Calculated properties

When Hf(NEtMe)4 adsorbed on bare Pd(111) (coverage 0.61 per nm², intact) is calculated with rev-vdW-DF2, the shortest bond from adsorbate Hf to surface Pd is 2.81 Å.
When MgCl$_{2}$ on ZrS$_{2}$ (antiparallel heterobilayer, AbC BaC stacking) (stacking notation starts at the bottom, capitals mark anions, common in-plane lattice imposed on the layers) is calculated with DFT (LDA) (remark: not checked against measurements), the E$_{tot}$ − E$_{tot}$(AbC AcB stacking) is 12.24 meV per unit cell, the vdW gap d$_{vdW}$ (atomic plane to atomic plane) is 2.994 Å, the electrostatic potential difference (vacuum above minus vacuum below) is 88.1 mV, the interlayer shear phonon frequency with the layers treated as rigid is 15.5 cm-1 and the rigid-layer compressional mode frequency is 40.9 cm-1.
When an O atom (bonded to 3 In and 1 Ga at 1.94 to 2.34 Å) in amorphous In-Ga oxide (In:Ga = 3:1) (defect-free, quenched sample 8) is calculated with r²SCAN with semicore states (remark: such values missed their lab check; a learned potential made the glass), the ¹⁷O NMR quadrupolar coupling parameter C_Q is 2.82 MHz.
When an O atom (bonded to 1 Ga and 3 Zn at 1.87 to 2.08 Å) in amorphous Ga-Zn-O with Ga:Zn = 1:1 (pristine structure from quench run 8) is calculated with r²SCAN with semicore states (remark: such values missed their lab check; a learned potential made the glass), the ¹⁷O NMR quadrupolar coupling parameter C_Q is -1.91 MHz.
When the removal of one surface atom as SrF2(g) on initially bare tetragonal SrTiO3(001), SrO-ended, after adsorbing 5.0 HF per nm² (1.21 nm² cell) is calculated with HSE06//r²SCAN+rVV10 (remark: not checked against measurements; a rebuilt layer, which a real surface needn't reach; an upper bound), the energy required for removal at the least strongly held site found, any ligands being taken from the surface is 3.80 eV.
When an O atom (bonded to 1 In and 2 Ga; 3.19 Å from the defect) at an O vacancy holding two H (charge 0; as two H on metals; the missing O was bonded to 3 Ga; nearest metals Ga at 1.9 Å, Ga at 2.3 Å, Ga at 2.7 Å, Ga at 3.0 Å and Ga at 3.3 Å) in amorphous In-Ga-O with In:Ga = 1:2 is calculated with HSE06 on r²SCAN geometries (remark: such values missed their lab check; a learned potential made the glass; includes a lasting rearrangement of the glass), the ¹⁷O NMR quadrupolar coupling parameter C_Q is 6.08 MHz.
When near-interfacial Si-site C in the Al$_{2}$O$_{3}$/4H-SiC(0001) system (Al$_{2}$O$_{3}$/4H-SiC(0001) (Si face) interface 1, site in the 4H-SiC 3.4 Å from the interface, 4 C neighbours) is calculated with HISS (remark: one site in one model; shallow levels aren't counted), the stable charge state in the p-type limit (E$_{F}$ at the top of the 4H-SiC valence band) is 1 e and the equilibrium defect charge with E$_{F}$ aligned to the bottom of the conduction band of 4H-SiC is 0.00 e.
When the band of the O-H stretch of weakly hydrogen-bonded OH bonded to In and Zn (one mode per cell) at the reacting site after the step O-H* + O-SiH2(NEt2)* → (O)2SiH2* + HNEt2 (earlier: SiH2(NEt2)2 binds at O-H and loses NEt2 as HNEt2) on amorphous InGaZnO$_{4}$ slab bearing 6.9 OH per square nanometer of surface (1.2 nm² supercell) is calculated with r²SCAN+rVV10 (remark: such values missed their lab check in r2SCAN+rVV10; one small patch, and a learned potential made the glass; the product may have lower forms; rough for a hydrogen-bonded group), the anharmonic frequency (Morse estimate) is 3524 cm-1.
We ran rev-vdW-DF2 on Mo(PF3)4 adsorbed on Mo/N-terminated β-Mo2N(001) (remark: some starts fell apart, so it may be short-lived) and found that its q$_{ads}$ (Bader) is -1.01 e, its work function change upon adsorption at one adsorbate per 1.62 nm² is 1.08 eV and its harmonic ν$_{max}$ of the adsorbate is 834 cm-1.
When a Zn atom (bonded to 4 O at 1.91 to 1.99 Å) in amorphous Ga-Zn-O with Ga:Zn = 1:5 (pristine structure from quench run 7) is calculated with LAK on r²SCAN geometries (remark: such values missed their lab check; a learned potential made the glass), the electric quadrupole interaction constant C_Q(⁶⁷Zn) is 15.8 MHz.
When the reactant complex (RC) for the ligand-exchange reaction WH$_{2}$Cl$_{3}$ + SiH$_{4}$ → WH$_{3}$Cl$_{2}$ + SiH$_{3}$Cl in the gas phase (multiplicity: doublet) is calculated with ωB97M-V//ωB97X-D3(BJ) (remark: not checked against measurements; a structure keeps a stray imaginary mode; strong spin-orbit coupling is left out), the ΔH(298 K) relative to separated reactants is -13.6 kJ mol⁻¹.
When an O vacancy with one H 3.1 Å away (charge 0; as H on metal; the missing O was bonded to 1 In, 1 Ga and 2 Zn; the metals nearest to the vacant site are Zn at 1.9 Å, In at 2.2 Å, In at 2.4 Å, Ga at 2.7 Å and Ga at 3.4 Å) in amorphous In-Ga-Zn-O (In:Ga:Zn = 4:2:3) is calculated with hybrid DFT (HSE06) (remark: not checked against measurements; a learned potential made the glass; it may ionize in a larger cell), the energy relative to the average of the two neighboring charge states (positive if this form is never stable) is 1.19 eV.
When Zn on Ga's site next to interstitial F in wurtzite GaN in P63mc (charge 0, atom: F with 1 N at 1.53 Å and 1 Zn at 1.94 Å, part of the defect) is calculated with DFT (r2SCAN), the net Bader charge on F in the ground state is -0.52 e.
When Mo on Al's site in alpha-Al2O3 in R-3c (charge 0, spin 3/2, about C3 symmetry, nucleus: Al with 6 O at 1.84 to 1.97 Å, 2.84 Å from the atom with the most spin, mean of 3 alike) is calculated with hybrid DFT (HSE06) (remark: the isotropic part lacks core polarization), the smallest-magnitude principal component of A(²⁷Al) is 2.20 MHz, the aluminum-27 A-tensor principal value ranked second by magnitude is 2.30 MHz and the largest-magnitude principal value of the ²⁷Al hyperfine tensor is 4.39 MHz.
We ran r²SCAN+rVV10 on the reaction Ti-O + NH3 → Ti-NH2 + H-O of one molecule with one Ti-O bond in a-TiSi$_{2}$O$_{6}$ (at one 1.79 Å bond picked as typical, with the attacked Ti bonded to 4 O, and the leaving O to 1 Si and 1 Ti at an angle of 129° to the bond, with the molecule beside it, before it reacts) (remark: a learned potential made the glass; other bonds change too) and found that its distance of the departing oxygen atom from the attacked titanium atom is 1.82 Å, its distance between the attacked Ti and the N of the molecule is 3.96 Å, its N(molecule)–H(transferred) distance is 1.02 Å and its distance between the leaving O and the transferred H is 3.68 Å.
When interstitial gold ($\mathrm{Au_{i}}$) diffusion in hexagonal Ta$_{2}$AlC in P6$_{3}$/mmc is calculated with DFT (r2SCAN) (remark: not checked against measurements), the E$_{m}$ in the (001) plane is 0.42 eV, the upper bound on the migration barrier for three-dimensional diffusion is 11.66 eV and the dissolution energy of Au at the rate-limiting saddle point (reference: bulk gold) is 1.75 eV.